DFT results

[r2SCAN meta-GGA] tetragonal LaNaRb2F6 (space group I4/m): theoretical minimum direct energy gap = 7.366 eV
[DFT (PBEsol)] monoclinic In2Ag2STe3 (space group C2): atomic volume = 30 A^3/atom